Computed values

compound & space group & system & lab value & method & remark & calculated energy gap [eV] \\
\hline
BaSr₃Pt₄Te₄ & C2/m & - & - & r2SCAN+D3(BJ)-ATM & - & 0.00 \\
Cd2SnGeP2As2 & C2 & - & - & LMBJ & - & 0.91 \\
Au₂CdSiSe₃Te & Cm & - & - & hybrid DFT (HSE06) & - & 0.74 \\
RbNaLiNiO₂ & I4̄m2 & same cell size and shape as KNaLiNiO₂ & - & hybrid DFT (HSE06) & doubtful: the run may have ended in a false, metastable or unconverged electronic or spin state & 0.00 \\
YScSb & I4/mmm & - & - & hybrid DFT (HSE06) & - & 0.00 \\
ZrGeO4 & P4/nbm & +2% biaxial strain in the (001) plane & - & evGW0@r2SCAN & - & 5.33 \\
TiS₃ & P2₁/m & shear strain of +3.6% between the [100] and [010] directions & unstrained TiS3 (P21/m): band gap = 1.3 eV & DFT-LDA & - & 0.00 \\
K₃NaNb₄O₁₂ & Im3̄m & -1.2% isotropic strain within the (111) plane & - & hybrid DFT (HSE06) & - & 2.86 \\